AlRu [Pm$\bar{3}$m, no. 221] ((110)[001] shear at a constant hydrostatic pressure of 8 GPa, other stress components relaxed, stress and strain relative to the hydrostatic state) was studied in r2SCAN (remark: run without spin, though a magnetic state lies lower at the highest stress), where its separation of the ruthenium–aluminum neighbours most extended by the load when sheared to 0% strain equals 2.553 angstrom, its separation of the ruthenium–aluminum neighbours most extended by the load when sheared to 1.4% strain equals 2.570 angstrom, its separation of the ruthenium–aluminum neighbours most extended by the load when sheared to 3.5% strain equals 2.598 angstrom, its separation of the ruthenium–aluminum neighbours most extended by the load when sheared to 7% strain equals 2.649 angstrom, its separation of the ruthenium–aluminum neighbours most extended by the load when sheared to 10.5% strain equals 2.706 angstrom and its separation of the ruthenium–aluminum neighbours most extended by the load when sheared to 14% strain equals 2.766 angstrom.